1. Cd4 Ge1 Se6 (Cc), lithium-for-cadmium substitution (LiCd) (site 2 of 4), 1-in-16 replacement: PET-OMat-S (machine-learned potential) ΔE<sub>sub</sub> -0.52 eV
2. P2 Ru1 Sc6 (10-10) (P-62m), d<sub>slab</sub> = 6.2 Å: DFT-HSE06 E<sub>vac</sub> − E<sub>F</sub> 2.85 eV
3. In1 P1 Sr1 (P3m1): mBEEF calculated largest E<sub>g</sub> near the Fermi energy 0.950 eV, calculated HOMO-LUMO gap 0.950 eV
4. As1 In4 N3 (11-20) (P3m1), d<sub>slab</sub> = 3.7 Å: DFT-HSE06 calculated band-gap energy 2.22 eV
5. As2 Ir2 Sr1 (I4/mmm), aluminum-for-arsenic substitution (AlAs), 1-in-10 replacement: DFT-PBEsol ΔE<sub>sub</sub> -0.37 eV
6. pyrochlore La<sub>2</sub>Ir<sub>2</sub>O<sub>7</sub>, chlorine-for-oxygen substitution (ClO) (next to 4 La), 1-in-28 replacement: DFT-PBEsol DOS near E<sub>F</sub> (about ±0.4 eV) 0.405 states/eV per atom
7. Ag2 Ba1 Zn2 (100) (I4/mmm), d<sub>slab</sub> = 4.7 Å: TM E<sub>vac</sub> − E<sub>F</sub> 3.21 eV
8. Ca1 Ge1 Ir2 Ti1 (I-4m2): PET-OMAD-S (machine-learned potential) lowest optical phonon frequency at Γ (imaginary shown as negative) 110.2 cm^-1
9. Cr1 K1 S2 (R3m), lead-for-chromium substitution (PbCr), 1-in-7 replacement: PBEsol+DMFT largest paramagnetic-state d-shell local moment at long times 3.116 μ_B, largest equal-time local magnetic moment of any d shell 3.326 μ_B
10. Ge3 La1 Ni1 (100) (I4mm), d<sub>slab</sub> = 8.7 Å: DFT (LDA) E<sub>vac</sub> − E<sub>F</sub> 4.00 eV
11. Ba2TiSe4 (P21/m), neutral Se vacancy (site 2 of 3), 28-atom cell, from the pure elements: DFT-PBEsol ΔE<sub>f</sub> 3.90 eV
12. ScPd2Pb (Fm-3m), Bi substituting for Pb, 25% Bi: DFT-r2SCAN lattice parameter along the a axis 6.663 angstrom, average of the 8 shortest interatomic distances from the doping site 2.927 angstrom, volume change per atom 0.716 %